Formula & Symmetry & Case & Theory & Remark & κL reduction at 300 K [%] & Defect-induced thermal resistivity at 300 K [m K/kW] \\
\hline
β-Ga2O3 & C2/m & interstitial Fe, charge +3, 5 unpaired electrons, no free-carrier scattering, 1e20 defects/cm³, averaged over directions & HSE06 (partly with r2SCAN force constants) + T-matrix and Boltzmann transport & the same calculation in r2SCAN missed its lab check on dopants that give free carriers; the defect's scattering is probably a little low; leaves out scattering by the defect's spin or reorientation; probably a little high, from the phonon mesh; rough, as a distortion around the defect is nearly unstable & 35 & 33 \\
3C-silicon carbide & F-43m, cubic & substitutional Na impurity at the C site (NaC), q = +2, spin 1/2, with off-center relaxation of Na, defects at 1×10²⁶ m⁻³, phonon-electron scattering omitted & r2SCAN + T-matrix and Boltzmann transport & this method missed its lab check on dopants that give free carriers; the defect's scattering is probably a little low; leaves out scattering by the defect's spin or reorientation; rough, as an atom is too loosely held to be harmonic & 69 & 4.4 \\
ZnInGaO4 & R3m & Pb on Ga's site, ordered model, charge +1, no free-carrier scattering, 1e20 defects/cm³, averaged over directions & HSE06 (partly with r2SCAN force constants) + T-matrix and Boltzmann transport & the same calculation in r2SCAN missed its lab check on dopants that give free carriers; the defect's scattering is probably a little low; the real, disordered material conducts heat much less well; probably a little high, from the phonon mesh & 24 & 13 \\